## monoclinic K2TeBr6 (P21/c)
r2SCAN+rVV10 results
formation energy from the elements: -1.16 eV/atom

## BaCsSb (Pnma, No. 62)
r2SCAN+rVV10 results
formation energy from the elements: -1.02 eV/atom

## PtCa₂Te (Fm3̄m, No. 225)
r²SCAN results
formation energy from the elements: -1.15 eV/atom

## ZrAuTlTe₃ (Cmc2₁, No. 36)
r²SCAN results
formation energy from the elements: -0.65 eV/atom

## Hg₂YLu (Fm3̄m, No. 225)
r²SCAN results
formation energy from the elements: -0.55 eV/atom

## TiZrGeH (I4/mmm, No. 139)
r²SCAN results
formation energy from the elements: -0.68 eV/atom

## SnThSrRaO₆ (R3, No. 146)
r2SCAN+rVV10 results
formation energy from the elements: -3.07 eV/atom

## Cu₃NiY₄Si₄ (P6̄m2, No. 187)
GGA-PBEsol results
formation energy from the elements: -0.75 eV/atom

## LiSbBr₄ (Pnna, No. 52)
r2SCAN+rVV10 results
formation energy from the elements: -0.97 eV/atom

## VRbB₂O₆ (P2₁/c, No. 14)
r²SCAN results
formation energy from the elements: -2.51 eV/atom

## CsZnGa6 (R-3m)
r²SCAN results
formation energy from the elements: -0.08 eV/atom

## OsRuZr₄Si₄ (Cm, No. 8)
r²SCAN results
formation energy from the elements: -0.94 eV/atom